Calculated properties

C replacing O, plus added H, near the interface of an amorphous Al₂O₃ layer on amorphous InGa₃Zn₂O₈, a-InGa₃Zn₂O₈ side of interface 1, d = 1.0 Å by HSE06 (remark: one site in one model; one charge is only metastable; the glass itself may hold the carrier; the passivant doesn't stay bonded at the defect; a nearby site is lower; a lower state of another sort isn't counted; includes a wider rearrangement of the stack; an unsure charge correction; its depth differs with its charge; this method missed its lab check) -> transition level above valence band of amorphous InGa3Zn2O8 (+5/+4) 3.79 eV
C replacing O, plus added H, near the interface of an amorphous HfO₂ layer on amorphous InGa₃Zn₂O₈, a-InGa₃Zn₂O₈ side of interface 1, d = 1.9 Å by HSE06 (remark: one site in one model; a metastable level; the glass itself may hold the carrier; the passivant doesn't stay bonded at the defect; includes a wider rearrangement of the stack; this method missed its lab check) -> transition level above valence band of amorphous InGa3Zn2O8 (+2/+1) 1.94 eV